Si3Ge2Sn [I-4m2], +2.4% uniaxial strain along [001] / DFT (PBEsol) / computed band-gap energy 0.2 eV
Zn5S4Te [I-4m2] / rev-vdW-DF2 / computed band-gap energy 0.8 eV
galena (PbS) [Fm-3m] / GLLB-SC / computed band-gap energy 1.1 eV; vs measured: band gap = 0.4 eV (298 K)
PRhSe [P2_13], at a pressure of 10 GPa / PET-OMat-S (machine-learned potential) / atomic volume 16 Å3/atom
BiIn2S3SeY [Pm] / M11 (remark: doubtful: the cells may differ in a second way, such as a distortion that only some of them made, so their differences needn't come from the stated change) / computed lowest direct bandgap 5.806 eV
Cu3S3SeV [R3m], uniaxial [11-20] strain of -0.75% / B3LYP / computed band-gap energy 2.2 eV
NaCd2InSe2S2 [Fmm2] / DFT-LDA / computed band-gap energy 1.1 eV
Co2Ge2Y [I4/mmm], +3% (001) biaxial strain / hybrid DFT (HSE06) / computed band-gap energy 0.0 eV
InAl4P5 [R3m] / DD-PBE0 / computed lowest direct bandgap 2.791 eV
LuZrTi4Co6 [I4/mmm] / WC / net spin moment 0.3 μB per atom
As2Cd [I4_122] / PET-OMAD-S (machine-learned potential) / Hill shear modulus 18.70 GPa / aggregate Young's modulus Y (VRH) 48.74 GPa / single-crystal elastic constant C11 46.81 GPa / single-crystal elastic constant C12 33.77 GPa / single-crystal elastic constant C13 35.67 GPa / single-crystal elastic constant C33 80.58 GPa
Sr4CdPbP2As2 [Pm] / hybrid DFT (HSE06) / computed band-gap energy 1.2 eV
Al8NiPt3 [Pm-3m] / DFT (PBEsol) / minimum optical phonon frequency ω_min at the Γ point (imaginary modes negative) 104.8 cm⁻¹
C3GeSi4 [Pmm2], +1% (001) biaxial strain / hybrid DFT (HSE06) / minimum optical phonon frequency ω_min at the Γ point (imaginary modes negative) 140.0 cm⁻¹
CoPt7Ge2 [Cm] / DFT (r2SCAN) / mean distance between the cobalt site and the 11 closest atoms 2.763 Å
Na2Te5 [C2/m] / DFT-LDA (remark: doubtful: it includes the strain energy of another functional's geometry) / enthalpy of formation -0.3 eV/atom